Simulation summary

| crystal | space group | system | method | remark | result |
|---|---|---|---|---|---|
| Tl3PS3 | R3m, rhombohedral | - | r²SCAN | - | conduction-band effective mass 0.55 m_e |
| Ga8Sb7As | F-43m, cubic | - | HSE | doubtful: it includes the strain energy of another functional's geometry | energy relative to the composition-weighted average of GaAs and GaSb in their F-43m forms 16.09 meV/atom |
| NiAgCu3 | Imm2 | -1.5% biaxial strain in the (001) plane | HSE | - | average volume per atom 12.7 Å3/atom |
| ScGaAl2N4 | Cmmm, orthorhombic | uniaxially strained by +1.2% along [100] | PET-OMat-S (machine-learned potential) | - | strain energy 1.418 meV/atom; uniaxial stress (tension positive) 3.917 GPa |
| LaPbSbO6 | P312, trigonal | - | SCAN | - | calculated smallest valence-to-conduction band gap at the same k-point 2.652 eV |
| Cd4Te3O | P-43m, cubic | - | PET-OMat-S (machine-learned potential) | - | average volume per atom 30.4 Å3/atom |
| La2NiCuC | P4/mmm, tetragonal | - | PET-OMat-S (machine-learned potential) | - | lowest q = 0 optical phonon frequency ν_opt (minus sign if imaginary) 56.07 1/cm |
| Na2Ga2O2SSe | Pm, monoclinic | (001) plane strained biaxially by +2% | r²SCAN | - | calculated electronic band gap 2.87 eV |
| Cd5SeTe4 | R3m, rhombohedral | (0001) plane strained biaxially by -3% | GGA-PBEsol | - | lowest q = 0 optical phonon frequency ν_opt (minus sign if imaginary) 19.67 1/cm |
| NaCu2PSe4 | I-42m, tetragonal | - | PET-MAD-S 1.6+D3(BJ) (machine-learned potential) | - | c44 19.15 GPa; Poisson's ratio from the Hill-averaged bulk and shear moduli 0.372; polycrystalline longitudinal elastic wave velocity vl 3.837 km s⁻¹; isotropic aggregate VS 1.730 km s⁻¹; Debye temperature from elastic wave velocities 207.8 K |
| Ga4PAs2Sb | I-4 | - | GGA-PBEsol | - | lowest q = 0 optical phonon frequency ν_opt (minus sign if imaginary) 70.01 1/cm; average lattice thermal conductivity at room temperature 20.69 W/m-K; phonon thermal conductivity κph in the plane normal to c at room temperature 21.41 W/m-K; lattice thermal conductivity κL along c at room temperature 19.25 W/m-K; average lattice thermal conductivity of the isotopically pure crystal at room temperature 21.09 W/m-K |
| chalcopyrite copper gallium ditelluride | - | - | r²SCAN+SOC | - | average volume per atom 27.4 Å3/atom |
| TaWNb2S8 | P3m1, trigonal | - | r²SCAN+D3(BJ) | - | enthalpy of formation -1.19 eV atom⁻¹ |
| Au3Zn | P-6m2, hexagonal | - | rMS-RPBEl | - | average DOS within approximately ±0.2 eV of the Fermi level 0.307 states/eV per atom; average electron speed at the Fermi level 9.723 10⁵ m/s |
| Li4CuNF2 | Immm, orthorhombic | - | PET-MAD-S 1.6 (machine-learned potential) | - | average volume per atom 11.9 Å3/atom |
| ZrTiZnGa | I-4m2, tetragonal | - | MS1 | - | enthalpy of formation -0.43 eV atom⁻¹ |